Within LDA, the (10-11) surface of MnGe (space group P6/mmm) (10.8 Å film) is found to have a density of states within about 0.2 eV of the Fermi level of 0.747 states/eV per atom, a spin polarisation near the Fermi level of -10.35 % and a largest spin moment on one atom of 3.641 μB. Within optB88-vdW, Zr<sub>3</sub>Au<sub>2</sub>Zn<sub>4</sub>(001) surface (space group C2/m) (7.0 Å thick) is found to have a density of states within about 0.2 eV of the Fermi level of 0.670 states/eV per atom. orthorhombic CrB was studied in HISS, where its density of states within about 0.2 eV of the Fermi level equals 0.410 states/eV per atom and its mean Fermi velocity equals 5.104 10⁵ m/s. Within LDA, a film with its surfaces parallel to the (110) planes of NbPt<sub>2</sub> (ca. 10 Å thick, outermost niobium exchanged for hafnium) is found to have a density of states within about 0.2 eV of the Fermi level of 0.500 states/eV per atom. The (110) surface of CaPtZn3 (space group Cmcm) (20.5 Å film) was studied in SOGGA, where its density of states within about 0.2 eV of the Fermi level equals 0.396 states/eV per atom. Within HISS, YCo<sub>2</sub>In(001) surface (space group Pmma) (21.2 Å thick) is found to have a density of states within about 0.2 eV of the Fermi level of 0.253 states/eV per atom, a spin polarisation near the Fermi level of 29.59 % and a largest spin moment on one atom of 2.122 μB. Within HSE06+D3(BJ), a two-dimensional structure of NbPtS<sub>2</sub>Se<sub>2</sub> (space group Pm) (layer count 2) is found to have a density of states within about 0.2 eV of the Fermi level of 0.400 states/eV per atom. Within HSE, FrRbO4 (space group C2/m) is found to have a density of states within about 0.2 eV of the Fermi level of 1.517 states/eV per atom. Within GGA-PBEsol, the (10-10) surface of Ti6In2O (space group P-3m1) (10.2 Å film) is found to have a density of states within about 0.2 eV of the Fermi level of 1.303 states/eV per atom. Within HSE, Sr<sub>6</sub>MgAg(100) surface (space group I4/mmm) (11.4 Å thick) (remark: doubtful) is found to have a density of states within about 0.2 eV of the Fermi level of 0.939 states/eV per atom. Cr<sub>2</sub>FeAl(110) surface (space group F-43m) (4.0 Å thick) was studied in WC (remark: doubtful), where its density of states within about 0.2 eV of the Fermi level equals 0.871 states/eV per atom, its spin polarisation near the Fermi level equals -25.49 % and its largest spin moment on one atom equals 2.404 μB. The (100) surface of Sc2Cr2CSi2 (space group C2/m) (12.7 Å film) was studied in GGA-PBEsol, where its density of states within about 0.2 eV of the Fermi level equals 0.596 states/eV per atom and its spin polarisation near the Fermi level equals 13.79 %. RhNi<sub>3</sub>(0001) surface (space group P6<sub>3</sub>/mmc) (8.2 Å thick) was studied in r²SCAN, where its density of states within about 0.2 eV of the Fermi level equals 1.156 states/eV per atom, its spin polarisation near the Fermi level equals -76.04 % and its largest spin moment on one atom equals 1.041 μB. Within r2SCAN+SOC, TaW<sub>2</sub>MoP<sub>4</sub>(11-20) surface (space group P-6m2) (4.8 Å thick) is found to have a density of states within about 0.2 eV of the Fermi level of 0.393 states/eV per atom. A two-dimensional structure of Hf<sub>3</sub>Ta<sub>2</sub>Se<sub>10</sub> (space group C2/m) (1-layer-thick film) was studied in r2SCAN+D3(BJ), where its density of states within about 0.2 eV of the Fermi level equals 0.310 states/eV per atom. A (010) film of WSi2C3 (about 14 Å thick (on the ordered crystal's own axes), with Sn for the outermost C) was studied in HSE, where its density of states within about 0.2 eV of the Fermi level equals 0.240 states/eV per atom.